Computed values

Within DD-r²SCAN + one-dimensional multiphonon theory with HSE06 coupling, the tin–lithium complex (Sn_Hf–Liᵢ) in monoclinic HfO₂ (P2₁/c, monoclinic) (N↑ − N↓ equivalent to 1 μB at q = 0 and 0 μB at q = -1, higher-lying local minimum at q = 0) (remark: one charge is never the lowest (negative U); such values missed their lab check badly, and real capture can be far faster) is found to have a direct multiphonon electron capture cross-section at 300 K, charge state 0 of 4.2e-16 cm².

The sulfur–nitrogen complex (S_C–Nᵢ) in 4H-SiC (P6₃mc, hexagonal) (at a hexagonal (h) C lattice site, total spin moment 1 μB in the 0 charge state and 0 μB in the -1 charge state, a metastable rather than ground state in the -1 charge state) was studied in r²SCAN + one-dimensional multiphonon theory with HSE06 coupling (remark: one charge is never the lowest (negative U); one charge would lose its carrier to a band; such values missed their lab check badly, and real capture can be far faster), where its direct multiphonon electron capture cross-section at 300 K, charge state 0 equals 1.6e-16 cm².

C on Si's site next to interstitial N in diamond cubic Si (Fd-3m) (net spin 1 μB at charge 0 and 0 μB at charge -1) was studied in HSE06 + one-dimensional multiphonon theory (remark: such values missed their lab check badly, and real capture can be far faster), where its direct multiphonon electron capture cross-section at 300 K, charge state 0 equals 3.5e-14 cm², its direct multiphonon electron capture cross-section at 150 K, charge state 0 equals 6.1e-14 cm², its direct multiphonon electron capture cross-section at 450 K, charge state 0 equals 2.4e-14 cm², its electron trapping coefficient at 300 K via direct multiphonon emission, trap charge state 0 prior to capture equals 7.2e-07 cm³/s and its activation energy of the electron capture cross-section near 300 K, charge state 0 equals -0.02 eV.